First-principles data

RPBE predicts that oxygen vacancy (V_O) in the vicinity of the SiO<sub>2</sub>/GaN(1-100) interface (0.7 Å into the amorphous SiO2 from interface 1, total charge 0, reaction: the O vacancy + H2 → 2 H on its cations) (remark: one path at one site in one model; an end point may not be fully relaxed; the path dips below its end; the end differs between HSE06 and r2SCAN; not checked against measurements) has an energy of the final state relative to the neutral site alone and H2 in the gas of 1.71 eV.